DFT (r2SCAN) predicts that paradamite (AsHO5Zn2) (temp. 300 K) has a lattice contribution to the thermal conductivity along a within one grain of size 100 nm of 2.2 W/m·K, a lattice contribution to the thermal conductivity along b within one grain of size 100 nm of 2.7 W/m·K and a grain-interior phonon thermal conductivity parallel to c at 100 nm grain size of 2.0 W/m·K.